Relaxed structures from a DFT study of interstitial H near the interface of orthorhombic HfO2(100) on amorphous SiO2

They can include metastable forms and reference structures, such as a clean host or a free molecule. Learned potentials proposed many of the starting structures, and made any amorphous part.

A periodic cell (HHf50O174Si37, net moment 1 μB), relaxed in r2SCAN:
262
Lattice="11.2608 0 0 0.0512 11.2991 0 0 0 25.829" pbc="T T T"
O 9.628 7.988 0.018
O 11.153 10.232 0.03
O 6.698 1.075 0.122
O 2.864 6.02 0.182
O 4.921 7.641 0.228
O 9.26 1.894 0.279
O 0.321 6.768 0.344
O 7.22 8.847 0.281
O 4.852 4.143 0.412
O 2.438 10.922 0.397
Hf 2.397 1.843 0.947
Hf 9.061 4.114 0.938
Hf 1.077 4.954 0.945
Hf 3.533 9.297 1.099
Hf 11.237 8.588 1.193
Hf 5.87 2.787 1.34
Hf 4.61 5.868 1.296
Hf 6.793 10.697 1.255
Hf 10.414 0.615 1.433
Hf 8.185 7.384 1.412
O 4.216 1.593 1.79
O 10.852 3.677 1.829
O 8.743 10.699 1.75
O 6.547 6.183 1.871
O 1.837 8.423 1.898
O 7.66 3.318 2.404
O 2.007 3.395 2.424
O 5.316 10.053 2.414
O 0.938 1.089 2.454
O 8.851 5.584 2.568
O 9.883 7.903 2.562
O 6.458 1.016 2.712
O 3.208 5.567 2.667
O 4.139 7.883 2.655
O 10.984 10.194 2.676
O 5.279 3.989 3.024
O 0.711 6.096 2.951
O 7.47 8.612 3.015
O 3.011 10.668 3.035
O 9.751 1.613 3.114
Hf 4.592 0.511 3.608
Hf 0.25 2.838 3.604
Hf 7.021 5.093 3.635
Hf 2.401 7.295 3.613
Hf 9.225 9.66 3.716
Hf 7.906 1.805 4.011
Hf 3.406 4.053 4.008
Hf 10.255 6.275 4.011
Hf 5.619 8.555 3.974
Hf 1.251 10.834 3.983
O 3.464 1.951 4.464
O 10.275 4.21 4.508
O 5.78 6.488 4.473
O 1.228 8.742 4.505
O 8.036 11.045 4.529
O 0.488 1.284 5.025
O 7.25 3.55 5.041
O 5.02 10.315 5.042
O 2.718 5.799 5.108
O 9.507 8.074 5.054
O 1.647 3.534 5.194
O 8.414 5.802 5.196
O 6.121 1.29 5.293
O 3.903 8.047 5.254
O 10.653 10.334 5.253
O 4.629 4.236 5.718
O 0.148 6.503 5.727
O 6.887 8.782 5.707
O 2.425 11.03 5.737
O 9.1 2.007 5.755
Hf 2.274 1.794 6.267
Hf 9.046 4.067 6.275
Hf 4.531 6.317 6.264
Hf 0.055 8.596 6.261
Hf 6.792 10.853 6.279
Hf 10.303 0.621 6.605
Hf 5.808 2.859 6.648
Hf 1.341 5.103 6.635
Hf 8.072 7.388 6.584
Hf 3.611 9.633 6.627
O 10.873 3.945 7.149
O 6.376 6.192 7.098
O 1.886 8.502 7.143
O 4.087 1.711 7.197
O 8.617 10.759 7.154
O 0.815 1.124 7.602
O 9.848 7.916 7.637
O 7.583 3.417 7.69
O 3.122 5.63 7.666
O 5.38 10.188 7.694
O 8.736 5.653 7.817
O 10.984 10.159 7.815
O 6.465 1.137 7.928
O 1.974 3.363 7.872
O 4.237 7.928 7.856
O 0.746 6.219 8.339
O 7.476 8.492 8.347
O 9.707 1.713 8.4
O 5.215 3.933 8.41
O 3.042 10.761 8.382
Hf 9.166 9.678 8.847
Hf 0.167 2.866 8.911
Hf 6.894 5.199 8.88
Hf 2.471 7.363 8.869
Hf 4.682 0.642 8.968
Hf 10.168 6.374 9.186
Hf 1.199 10.81 9.162
Hf 7.872 1.904 9.299
Hf 3.39 4.011 9.328
Hf 5.652 8.655 9.286
O 5.644 6.577 9.674
O 1.221 8.718 9.7
O 10.233 4.321 9.805
O 8.171 11.175 9.906
O 3.466 1.952 9.978
O 0.539 1.226 10.13
O 2.719 5.784 10.229
O 9.562 8.115 10.229
O 10.629 10.31 10.335
O 4.997 10.406 10.343
O 7.235 3.69 10.358
O 8.345 5.951 10.362
O 1.51 3.522 10.489
O 3.821 8.162 10.539
O 6.118 1.42 10.556
O 6.925 8.906 10.946
O 4.608 4.272 11.05
O 0.066 6.53 11.034
O 9.053 2.163 11.087
O 2.197 10.858 11.071
Hf 8.952 4.255 11.445
Hf 4.416 6.364 11.446
Hf 0.085 8.634 11.413
Hf 9.952 0.404 11.642
Hf 2.084 1.655 11.559
Hf 6.736 10.919 11.622
Hf 8.175 7.521 11.82
Hf 1.188 5.096 11.905
Hf 5.891 3.029 12.072
O 6.351 6.3 12.139
Hf 3.491 9.653 12.09
O 1.894 8.379 12.367
O 10.725 3.926 12.51
O 8.461 10.943 12.533
O 0.244 1.439 12.628
O 2.926 5.864 12.772
O 3.517 0.838 12.852
O 8.758 5.782 12.938
O 9.847 8.136 12.854
O 10.977 10.245 12.898
O 2.132 3.276 12.952
O 6.146 1.224 13.06
O 5.24 10.303 13.108
O 7.463 3.784 13.174
O 4.61 7.689 13.156
Si 10.784 2.622 13.477
O 7.279 8.205 13.534
O 4.646 3.341 13.598
Si 6.081 7.167 13.562
Si 4.848 0.496 13.737
H 9.402 2.126 13.659
O 0.756 5.795 13.789
Si 10.285 9.237 13.983
O 2.586 9.753 13.977
Si 7.82 5.12 14.112
Si 3.16 3.441 14.223
Si 2.248 6.055 14.3
O 6.486 5.954 14.609
O 0.275 8.634 14.803
O 0.173 2.794 14.919
O 2.92 4.808 15.066
Si 1.848 8.831 15.104
O 9.181 9.604 15.103
O 2.532 7.372 15.173
O 4.804 0.673 15.359
O 2.879 2.296 15.354
O 8.747 4.957 15.427
O 0.469 0.336 15.982
Si 11.221 1.848 16.206
Si 4.109 1.847 16.29
O 9.526 7.341 16.407
O 9.619 1.723 16.491
O 5.055 3.168 16.488
Si 9.23 8.932 16.595
O 1.863 9.52 16.584
Si 9.43 5.751 16.682
O 10.822 4.997 17.043
Si 0.645 10.46 17.106
O 7.507 3.092 17.231
O 10.491 9.662 17.342
O 0.671 2.635 17.423
O 7.814 9.144 17.401
Si 6.047 3.581 17.694
O 3.672 1.417 17.804
Si 8.732 2.204 17.753
Si 11.091 3.819 18.142
O 6.097 5.151 18.126
O 8.627 5.568 18.057
O 8.111 0.934 18.53
O 1.011 11.219 18.489
O 9.721 3.106 18.68
Si 7.097 8.917 18.867
O 5.587 2.725 18.99
Si 7.343 5.811 18.969
O 5.481 9.06 19.152
Si 4.251 1.858 19.274
O 7.328 7.383 19.271
O 0.678 4.351 19.376
O 1.318 6.914 19.703
Si 8.462 0.127 19.882
O 7.814 9.972 19.866
Si 0.372 10.927 19.945
O 10.041 0.003 19.986
O 4.674 0.534 20.077
O 0.517 9.347 20.13
O 3.312 2.686 20.332
O 7.493 5.08 20.397
Si 1.189 5.454 20.394
O 3.09 8.782 20.395
Si 1.572 8.246 20.593
Si 4.704 8.806 20.576
O 2.653 5.111 20.951
O 1.032 0.468 21.11
O 7.995 0.984 21.15
O 5.111 4.357 21.162
O 5.174 7.443 21.322
Si 3.601 3.904 21.4
Si 4.703 0.2 21.665
Si 6.603 4.643 21.669
O 0.19 5.543 21.668
O 5.115 9.935 21.668
O 1.139 7.934 22.129
O 7.262 3.305 22.265
O 3.293 0.442 22.36
Si 7.264 1.705 22.364
Si 1.72 0.674 22.54
O 5.765 1.117 22.463
O 6.493 5.792 22.81
Si 0.466 6.628 22.841
Si 5.447 7.03 22.869
O 3.43 3.653 23.002
O 1.423 2.152 23.133
O 4.069 6.689 23.631
O 1.25 10.897 23.648
O 8.089 1.394 23.732
O 10.358 6.793 23.675
O 6.149 8.23 23.731
O 1.603 6.182 23.882
Si 2.548 2.855 24.111
Si 2.815 6.951 24.658
O 3.333 1.74 24.958
Si 7.897 1.914 25.227
O 2.635 8.48 25.154
Si 5.849 8.679 25.236
Si 1.143 11.073 25.234
Si 10.133 6.441 25.257
O 1.888 3.583 25.467
O 10.626 4.786 25.494
O 7.408 3.416 25.59
O 5.176 10.103 25.625
O 0.584 1.242 25.755
O 8.586 5.892 25.799

A periodic cell (HHf50O174Si37, charge +1), relaxed in r2SCAN:
262
Lattice="11.2608 0 0 0.0512 11.2991 0 0 0 25.829" pbc="T T T"
O 9.628 7.982 0
O 11.147 10.236 0.031
O 6.691 1.082 0.136
O 2.854 6.021 0.165
O 4.919 7.648 0.207
O 9.256 1.907 0.304
O 0.318 6.762 0.329
O 7.221 8.844 0.267
O 4.836 4.137 0.429
O 2.434 10.921 0.389
Hf 2.398 1.843 0.935
Hf 9.062 4.114 0.942
Hf 1.073 4.952 0.933
Hf 3.53 9.288 1.064
Hf 11.238 8.582 1.175
Hf 6.793 10.691 1.241
Hf 5.868 2.788 1.348
Hf 4.604 5.88 1.273
Hf 10.415 0.614 1.429
Hf 8.185 7.381 1.394
O 8.745 10.699 1.745
O 4.214 1.588 1.784
O 10.854 3.684 1.84
O 6.542 6.179 1.869
O 1.837 8.421 1.889
O 7.665 3.316 2.415
O 2.011 3.395 2.43
O 5.31 10.054 2.391
O 0.939 1.09 2.456
O 9.885 7.898 2.546
O 8.851 5.584 2.571
O 4.143 7.879 2.631
O 6.461 1.012 2.718
O 3.223 5.568 2.665
O 10.988 10.189 2.672
O 5.287 3.967 3.048
O 0.717 6.098 2.952
O 7.473 8.617 2.997
O 3.007 10.667 3.037
O 9.759 1.611 3.125
Hf 4.585 0.51 3.589
Hf 0.257 2.835 3.6
Hf 7.023 5.088 3.627
Hf 2.405 7.296 3.596
Hf 9.23 9.654 3.695
Hf 5.62 8.553 3.939
Hf 7.912 1.803 4.004
Hf 3.408 4.052 4
Hf 10.259 6.273 4.001
Hf 1.25 10.834 3.972
O 3.463 1.95 4.463
O 10.286 4.205 4.52
O 5.788 6.488 4.474
O 1.228 8.739 4.499
O 8.05 11.043 4.518
O 0.491 1.284 5.035
O 7.262 3.547 5.045
O 9.519 8.07 5.04
O 5.032 10.309 5.009
O 2.723 5.803 5.114
O 1.654 3.534 5.211
O 8.421 5.797 5.197
O 3.908 8.048 5.227
O 6.135 1.285 5.297
O 10.657 10.339 5.257
O 4.633 4.242 5.723
O 0.148 6.494 5.735
O 6.901 8.776 5.683
O 2.424 11.033 5.736
O 9.107 2.002 5.782
Hf 4.549 6.321 6.245
Hf 0.061 8.59 6.248
Hf 6.815 10.835 6.243
Hf 2.277 1.79 6.259
Hf 9.061 4.061 6.267
Hf 10.315 0.614 6.601
Hf 5.814 2.865 6.62
Hf 1.351 5.107 6.637
Hf 8.075 7.385 6.566
Hf 3.623 9.63 6.582
O 6.39 6.178 7.103
O 1.903 8.49 7.118
O 4.096 1.716 7.168
O 10.88 3.941 7.179
O 8.629 10.778 7.151
O 0.814 1.131 7.626
O 9.854 7.908 7.621
O 5.378 10.198 7.633
O 7.589 3.409 7.685
O 3.146 5.626 7.682
O 8.738 5.639 7.824
O 4.267 7.931 7.821
O 10.985 10.164 7.819
O 6.474 1.148 7.927
O 1.981 3.369 7.902
O 7.491 8.51 8.318
O 5.242 3.913 8.426
O 0.762 6.211 8.357
O 3.047 10.751 8.376
O 9.713 1.735 8.504
Hf 2.504 7.395 8.843
Hf 4.691 0.623 8.921
Hf 0.182 2.871 8.93
Hf 6.914 5.179 8.883
Hf 9.16 9.69 8.855
Hf 10.161 6.377 9.144
Hf 1.202 10.789 9.145
Hf 7.826 1.891 9.257
Hf 3.406 4.035 9.301
Hf 5.67 8.673 9.251
O 1.22 8.725 9.639
O 5.678 6.567 9.665
O 10.229 4.262 9.85
O 3.486 1.944 9.93
O 8.161 11.204 9.866
O 0.533 1.212 10.175
O 2.721 5.818 10.242
O 9.572 8.112 10.194
O 5.13 10.429 10.235
O 7.338 3.672 10.399
O 8.364 5.968 10.384
O 10.664 10.285 10.355
O 3.874 8.169 10.485
O 6.136 1.463 10.59
O 1.598 3.526 10.594
O 6.984 8.93 10.922
O 4.632 4.288 11.023
O 11.242 6.493 11.01
O 2.256 10.841 11.113
Hf 4.454 6.395 11.405
Hf 0.154 8.561 11.403
Hf 2.206 1.575 11.495
O 9.026 2.158 11.484
Hf 9.011 4.361 11.522
Hf 6.745 10.925 11.602
Hf 10.18 0.34 11.723
Hf 1.274 5.252 11.844
Hf 8.208 7.568 11.808
Hf 5.875 3.072 12.082
O 6.371 6.354 12.138
H 8.413 1.89 12.194
O 1.854 8.185 12.253
Hf 3.375 9.479 12.262
O 10.836 3.983 12.499
O 8.519 11.085 12.479
O 0.382 1.485 12.68
O 3.055 5.794 12.82
O 3.566 1.092 12.886
O 9.88 8.176 12.85
O 8.775 5.836 12.988
O 11.046 10.262 12.954
O 5.197 10.389 13.027
O 6.178 1.288 13.097
O 4.619 7.763 13.11
O 1.936 3.33 13.24
O 7.472 3.83 13.187
Si 0.328 2.908 13.432
Si 6.093 7.239 13.542
O 7.28 8.287 13.508
O 4.587 3.461 13.591
Si 4.855 0.549 13.733
O 0.838 5.861 13.757
Si 10.355 9.218 14.021
Si 7.803 5.17 14.144
O 2.72 9.872 14.11
Si 2.32 6.129 14.306
Si 3.199 3.53 14.38
O 6.47 6.029 14.6
O 0.365 8.649 14.812
O 11.025 2.724 14.881
Si 1.936 8.922 15.143
O 9.222 9.589 15.108
O 2.912 4.897 15.179
O 2.626 7.452 15.15
O 4.795 0.701 15.357
O 2.865 2.341 15.429
O 8.691 4.983 15.468
O 0.402 0.303 15.948
Si 11.045 1.769 16.192
Si 4.108 1.835 16.335
O 9.515 7.346 16.417
O 5.03 3.18 16.5
O 9.488 1.565 16.573
Si 9.224 8.936 16.616
Si 9.407 5.763 16.714
O 1.864 9.539 16.653
O 10.798 4.997 17.032
Si 0.623 10.467 17.123
O 7.474 3.101 17.246
O 0.572 2.614 17.319
O 7.801 9.15 17.408
O 10.48 9.655 17.367
Si 6.021 3.607 17.71
O 3.685 1.389 17.837
Si 8.653 2.178 17.813
Si 11.056 3.798 18.11
O 6.085 5.179 18.121
O 8.626 5.572 18.096
O 0.967 11.277 18.481
O 7.984 0.971 18.637
O 9.691 3.092 18.671
Si 7.074 8.914 18.874
O 5.554 2.765 19.005
Si 7.327 5.815 18.991
O 5.456 9.052 19.145
Si 4.253 1.858 19.308
O 0.676 4.308 19.332
O 7.316 7.385 19.285
O 1.259 6.892 19.667
Si 8.419 0.109 19.929
O 7.784 9.952 19.892
Si 0.338 10.937 19.933
O 10.053 11.293 19.946
O 4.722 0.551 20.108
O 0.515 9.356 20.083
O 3.286 2.67 20.347
O 7.465 5.062 20.405
Si 1.158 5.428 20.356
O 3.066 8.73 20.369
Si 1.535 8.225 20.553
Si 4.674 8.78 20.566
O 2.628 5.107 20.914
O 0.979 0.468 21.115
O 8.003 0.921 21.237
O 5.08 4.359 21.166
O 5.169 7.424 21.308
Si 3.569 3.908 21.395
O 0.17 5.507 21.642
Si 4.691 0.18 21.689
Si 6.574 4.622 21.676
O 5.058 9.908 21.671
O 1.087 7.917 22.087
O 3.264 0.448 22.339
O 7.215 3.272 22.264
Si 7.242 1.675 22.406
Si 1.692 0.674 22.531
O 5.755 1.061 22.527
O 6.475 5.771 22.817
Si 0.441 6.604 22.808
Si 5.44 7.02 22.857
O 3.391 3.67 22.998
O 1.396 2.148 23.134
O 4.058 6.694 23.62
O 1.237 10.893 23.644
O 10.34 6.762 23.657
O 6.152 8.221 23.712
O 8.093 1.403 23.764
O 1.588 6.182 23.854
Si 2.525 2.854 24.102
Si 2.797 6.948 24.634
O 3.32 1.742 24.946
O 2.619 8.476 25.141
Si 10.128 6.431 25.241
Si 5.853 8.681 25.211
Si 1.136 11.074 25.227
Si 7.893 1.923 25.25
O 1.876 3.579 25.467
O 10.622 4.776 25.494
O 7.399 3.423 25.611
O 5.18 10.105 25.602
O 0.579 1.242 25.757
O 8.584 5.886 25.797

A periodic cell (HHf50O174Si37, charge +1), relaxed in r2SCAN:
262
Lattice="11.2608 0 0 0.0512 11.2991 0 0 0 25.829" pbc="T T T"
O 9.641 7.99 0.008
O 11.16 10.244 0.036
O 6.705 1.091 0.143
O 2.869 6.029 0.165
O 4.933 7.656 0.212
O 9.268 1.917 0.308
O 0.334 6.772 0.332
O 7.234 8.853 0.273
O 4.847 4.143 0.439
O 2.447 10.929 0.392
Hf 2.411 1.852 0.94
Hf 1.087 4.962 0.941
Hf 9.075 4.124 0.951
Hf 3.543 9.298 1.071
Hf 11.251 8.59 1.182
Hf 6.804 10.7 1.249
Hf 4.616 5.889 1.277
Hf 10.427 0.623 1.435
Hf 5.881 2.796 1.359
Hf 8.197 7.39 1.402
O 4.227 1.593 1.789
O 10.868 3.693 1.845
O 8.756 10.709 1.755
O 6.554 6.185 1.875
O 1.851 8.427 1.893
O 7.679 3.324 2.427
O 2.025 3.402 2.436
O 5.323 10.059 2.399
O 0.952 1.098 2.46
O 8.864 5.592 2.576
O 4.157 7.886 2.638
O 9.897 7.907 2.554
O 6.473 1.017 2.728
O 3.236 5.574 2.669
O 11 10.197 2.677
O 0.731 6.107 2.955
O 7.485 8.625 3.007
O 3.02 10.673 3.039
O 9.772 1.619 3.129
O 5.302 3.972 3.058
Hf 4.597 0.515 3.597
Hf 0.27 2.844 3.605
Hf 7.035 5.097 3.636
Hf 2.42 7.302 3.602
Hf 9.242 9.664 3.704
Hf 7.925 1.811 4.015
Hf 3.425 4.057 4.008
Hf 10.272 6.282 4.006
Hf 5.634 8.561 3.951
Hf 1.262 10.841 3.976
O 3.475 1.955 4.467
O 10.299 4.217 4.523
O 5.8 6.495 4.481
O 1.243 8.747 4.504
O 8.067 11.052 4.54
O 0.506 1.291 5.038
O 9.53 8.078 5.048
O 5.045 10.318 5.019
O 7.275 3.559 5.062
O 2.736 5.806 5.117
O 1.668 3.539 5.216
O 8.432 5.809 5.199
O 3.921 8.052 5.236
O 6.15 1.296 5.313
O 10.666 10.344 5.26
O 4.651 4.243 5.732
O 0.159 6.503 5.739
O 6.913 8.788 5.696
O 2.442 11.04 5.736
O 9.12 2.014 5.777
Hf 0.073 8.598 6.25
Hf 2.29 1.797 6.262
Hf 9.073 4.073 6.273
Hf 4.558 6.321 6.254
Hf 6.825 10.852 6.264
Hf 10.326 0.628 6.606
Hf 5.845 2.873 6.644
Hf 1.361 5.112 6.642
Hf 8.087 7.395 6.571
Hf 3.635 9.635 6.59
O 6.399 6.193 7.109
O 1.913 8.503 7.125
O 4.115 1.725 7.177
O 10.895 3.941 7.174
O 8.631 10.79 7.193
O 0.835 1.132 7.621
O 9.859 7.934 7.636
O 5.39 10.2 7.646
O 7.617 3.419 7.715
O 3.151 5.631 7.686
O 8.753 5.657 7.815
O 4.27 7.934 7.834
O 11 10.167 7.812
O 1.988 3.372 7.911
O 6.512 1.142 7.958
O 7.498 8.52 8.339
O 5.244 3.924 8.428
O 0.768 6.225 8.351
O 3.065 10.76 8.374
O 9.735 1.72 8.453
Hf 4.707 0.648 8.904
Hf 0.185 2.876 8.93
Hf 6.927 5.191 8.886
Hf 2.503 7.395 8.851
Hf 9.187 9.69 8.858
Hf 1.22 10.789 9.134
Hf 10.169 6.386 9.158
Hf 7.899 1.923 9.332
Hf 3.415 4.033 9.317
Hf 5.676 8.656 9.259
O 1.217 8.731 9.642
O 5.677 6.57 9.672
O 10.261 4.312 9.818
O 3.484 1.939 9.945
O 8.252 11.21 10.047
O 0.543 1.204 10.159
O 2.722 5.814 10.244
O 9.562 8.126 10.217
O 5.116 10.432 10.238
O 10.666 10.321 10.336
O 7.281 3.689 10.398
O 8.374 5.946 10.376
O 3.868 8.166 10.51
O 6.118 1.454 10.571
O 1.59 3.523 10.598
O 6.976 8.94 10.944
O 4.631 4.283 11.041
O 11.266 6.532 11.002
O 2.249 10.827 11.108
O 9.097 2.178 11.191
Hf 4.451 6.383 11.42
Hf 0.136 8.61 11.4
Hf 2.187 1.566 11.493
Hf 9.012 4.263 11.487
Hf 10.085 0.458 11.609
Hf 6.639 10.944 11.556
Hf 1.249 5.256 11.838
Hf 8.212 7.533 11.81
Hf 5.896 3.056 12.093
O 6.371 6.357 12.137
O 1.819 8.212 12.285
Hf 3.348 9.47 12.272
O 10.827 3.982 12.495
O 0.32 1.486 12.634
O 8.438 11.077 12.668
O 3.028 5.797 12.816
O 3.504 1.032 12.912
O 9.887 8.155 12.863
O 10.944 10.312 12.912
O 8.77 5.798 12.958
O 5.182 10.361 13.034
O 6.12 1.251 13.082
O 4.613 7.741 13.134
O 1.92 3.292 13.237
O 7.459 3.802 13.207
Si 0.306 2.894 13.416
O 7.289 8.274 13.519
O 4.564 3.421 13.58
Si 6.096 7.23 13.55
H 8.397 10.904 13.622
Si 4.806 0.519 13.744
O 0.818 5.845 13.761
Si 10.368 9.232 13.995
Si 7.811 5.152 14.127
O 2.742 9.863 14.143
Si 2.299 6.114 14.308
Si 3.182 3.505 14.373
O 6.479 6.013 14.596
O 0.366 8.692 14.808
O 11.014 2.71 14.87
O 9.216 9.639 15.072
O 2.901 4.877 15.167
O 2.595 7.433 15.166
Si 1.94 8.917 15.162
O 4.783 0.681 15.367
O 2.855 2.326 15.438
O 8.708 4.986 15.451
O 0.416 0.314 15.952
Si 11.052 1.777 16.194
Si 4.103 1.827 16.339
O 9.496 7.377 16.371
O 5.032 3.168 16.486
O 9.496 1.56 16.585
Si 9.207 8.964 16.588
Si 9.41 5.79 16.685
O 1.853 9.529 16.674
O 10.808 5.04 17.02
Si 0.619 10.474 17.125
O 7.478 3.109 17.23
O 0.573 2.645 17.308
O 10.462 9.676 17.345
O 7.782 9.181 17.374
Si 6.022 3.614 17.69
O 3.688 1.392 17.847
Si 8.66 2.2 17.814
Si 11.061 3.836 18.094
O 6.085 5.189 18.087
O 8.626 5.605 18.067
O 0.957 11.288 18.481
O 7.987 1.006 18.654
O 9.695 3.131 18.654
Si 7.064 8.939 18.85
O 5.556 2.787 18.995
Si 7.322 5.834 18.957
O 5.452 9.088 19.144
O 7.296 7.405 19.242
Si 4.262 1.874 19.311
O 0.681 4.342 19.319
O 1.281 6.918 19.671
Si 8.421 0.122 19.932
O 7.798 9.961 19.863
Si 0.339 10.953 19.94
O 10.004 0.016 19.953
O 4.745 0.577 20.117
O 0.515 9.372 20.088
O 3.292 2.683 20.348
O 7.46 5.087 20.375
Si 1.168 5.451 20.354
O 3.072 8.768 20.385
Si 1.545 8.249 20.562
Si 4.683 8.812 20.572
O 2.634 5.119 20.914
O 0.983 0.484 21.119
O 5.085 4.371 21.164
O 7.992 0.903 21.253
O 5.178 7.452 21.308
Si 3.575 3.92 21.398
O 0.179 5.53 21.639
Si 4.702 0.207 21.698
Si 6.585 4.64 21.655
O 5.079 9.935 21.678
O 1.094 7.938 22.094
O 7.239 3.289 22.229
O 3.269 0.463 22.336
Si 7.247 1.696 22.408
Si 1.698 0.688 22.536
O 5.753 1.099 22.541
O 6.491 5.789 22.798
Si 0.453 6.62 22.811
Si 5.454 7.036 22.854
O 3.398 3.682 23
O 1.403 2.162 23.139
O 4.075 6.703 23.619
O 1.247 10.905 23.648
O 10.353 6.772 23.663
O 6.167 8.231 23.716
O 8.1 1.435 23.765
O 1.603 6.195 23.851
Si 2.534 2.866 24.106
Si 2.813 6.958 24.635
O 3.329 1.751 24.948
O 2.636 8.486 25.143
Si 10.141 6.441 25.248
Si 5.867 8.69 25.216
Si 1.148 11.083 25.232
Si 7.904 1.937 25.258
O 1.888 3.59 25.472
O 10.634 4.787 25.502
O 7.408 3.435 25.624
O 5.194 10.114 25.608
O 0.591 1.251 25.762
O 8.596 5.896 25.802
